- orthorhombic Al5FeMn2 in Amm2: GGA-PBEsol formation energy -0.20 eV/atom
- rhombohedral CuCo3WTa in R3m: MACE-MPA-0 (machine-learned potential) formation energy 0.01 eV/atom
- trigonal Nb2Pd3S8 in P-3m1: r2SCAN+rVV10 formation energy -0.75 eV/atom
- tetragonal Pt5La2Si2 in P4/mmm: r²SCAN formation energy -1.10 eV/atom
- hexagonal TaMo2TiS8 in P-6m2: rev-vdW-DF2 formation energy -1.13 eV/atom
- orthorhombic strontium hafnium sulfide in Cmcm: r²SCAN formation energy -2.07 eV/atom
- tetragonal Pd8Hf in I4/mmm: r²SCAN formation energy -0.46 eV/atom
- monoclinic Ni4AgPt3 in P2/m: r²SCAN (remark: doubtful: it includes the strain energy of another functional's geometry) formation energy -0.02 eV/atom
- tetragonal ordered In0.5Ga0.5Bi in I-42d: optPBE-vdW (remark: doubtful: it includes the strain energy of another functional's geometry) formation energy 0.03 eV/atom
- monoclinic ordered Mg1.5Cd0.5Hf2Au3 in Pm: MS1 (remark: doubtful: it includes the strain energy of another functional's geometry) formation energy -0.49 eV/atom
- trigonal MgCd5SSe5 in P3m1: r²SCAN formation energy -0.88 eV/atom
- Au3Cu7 in C2/m: r²SCAN formation energy -0.04 eV/atom
- LaCdPTe in R-3m: SevenNet-0 (machine-learned potential) formation energy -0.94 eV/atom
- orthorhombic Al4Pt9Cu3 in Amm2: GGA-PBEsol formation energy -0.67 eV/atom
- orthorhombic ordered La2Y2Sn0.5Ge1.5N in Amm2: MACE-MPA-0 (machine-learned potential) formation energy -1.07 eV/atom
- FeNi8Cu2 in C2/m: MACE-MPA-0 (machine-learned potential) formation energy -0.01 eV/atom